Simulation summary

the surface reaction SiCl2OCH(CH2N(CH3)2)(CH3)(ads) → SiClOCH(CH2N(CH3)2)(CH3)(ads) + Cl(ads) on δ-Ni2Si(100) (Ni termination, b < a < c setting) was studied in optB88-vdW//rev-vdW-DF2 (remark: the same calculation in rev-vdW-DF2 missed its lab check), where its forward barrier E_a,fwd, referenced to the adsorbed reactant equals 0.22 eV.
Within optB88-vdW//rev-vdW-DF2, the reaction N2H4* → 2 NH2* on Ru(0001) precovered with 1.9 (EtCp) per nm² (slab area 1.59 × 10⁻¹⁴ cm² per cell) (remark: the same calculation in rev-vdW-DF2 missed its lab check on clean surfaces' barriers) is found to have a forward barrier E_a,fwd, referenced to the adsorbed reactant of 0.22 eV and an activation energy of the reverse reaction from the separately adsorbed products of 2.08 eV.
the elementary step CHCHO* + * → C2H2* + O* on Ni(111) was studied in optB88-vdW//rev-vdW-DF2 (remark: the same calculation in rev-vdW-DF2 missed its lab check), where its forward barrier E_a,fwd, referenced to the adsorbed reactant equals 1.03 eV.
dissociation of adsorbed COH into CO* and H* on Al-terminated θ-CuAl2(001) was studied in rev-vdW-DF2 (remark: this method missed its lab check), where its forward barrier E_a,fwd, referenced to the adsorbed reactant equals 0.95 eV.
the elementary step CFO* + * → CO* + F* on Co(0001) was studied in r²SCAN+rVV10//rev-vdW-DF2 (remark: the same calculation in rev-vdW-DF2 missed its lab check), where its forward barrier E_a,fwd, referenced to the adsorbed reactant equals 0.16 eV.
the reaction SiCl4* → SiCl3* + Cl* on Si-terminated NiSi2(111) was studied in rev-vdW-DF2 (remark: this method missed its lab check), where its forward barrier E_a,fwd, referenced to the adsorbed reactant equals 0.61 eV and its transition-state level on the energy profile, with the gas-phase reactant as zero equals 0.21 eV.
Within r²SCAN+rVV10//rev-vdW-DF2, the reaction SiF(CH3)3* → SiF(CH3)2* + CH3* on Mo(110) (remark: the same calculation in rev-vdW-DF2 missed its lab check; a lower path, on which other bonds change too, may exist) is found to have a forward barrier E_a,fwd, referenced to the adsorbed reactant of 1.57 eV and a transition-state level on the energy profile, with the gas-phase reactant as zero of 0.89 eV.
Within optB88-vdW//rev-vdW-DF2, Al(N(CH3)2)F2* → Al(N(CH3)2)F* + F* on the Al/Ni-terminated NiAl(110) surface (remark: the same calculation in rev-vdW-DF2 missed its lab check; the top lies below the separated reactants or products) is found to have a forward barrier E_a,fwd, referenced to the adsorbed reactant of 0.78 eV and a transition-state level on the energy profile, with the gas-phase reactant as zero of -1.59 eV.
Within optB88-vdW//rev-vdW-DF2, the reaction Mo(C6H6)2* → Mo(cyclo[CCHCHCHCHCH])(C6H6)* + H* on Mo/N-terminated β-Mo2N(001) (remark: the same calculation in rev-vdW-DF2 missed its lab check) is found to have a forward barrier E_a,fwd, referenced to the adsorbed reactant of 0.30 eV and a transition-state level on the energy profile, with the gas-phase reactant as zero of -1.34 eV.
the reaction SiI3CH3* → SiI2CH3* + I* on Cu(111) was studied in rev-vdW-DF2 (remark: this method missed its lab check), where its forward barrier E_a,fwd, referenced to the adsorbed reactant equals 0.05 eV and its transition-state level on the energy profile, with the gas-phase reactant as zero equals -0.81 eV.
the reaction Mo((CH3)3CN)2(N(CH3)2)2* → Mo((CH3)3CN)2(N(CH3)2)* + N(CH3)2* on Si-terminated tetragonal MoSi2(112) was studied in optB88-vdW//rev-vdW-DF2 (remark: the same calculation in rev-vdW-DF2 missed its lab check; the saddle has no imaginary mode on a rigid slab; the barrier may be too low, as DFT didn't follow the whole path), where its forward barrier E_a,fwd, referenced to the adsorbed reactant equals 0.30 eV and its transition-state level on the energy profile, with the gas-phase reactant as zero equals -2.95 eV.
Within r²SCAN+rVV10//rev-vdW-DF2, the reaction P2* → 2 P* on Si-terminated TaSi2(10-12) (remark: the same calculation in rev-vdW-DF2 missed its lab check; the surface itself rearranges) is found to have a forward barrier E_a,fwd, referenced to the adsorbed reactant of 0.73 eV.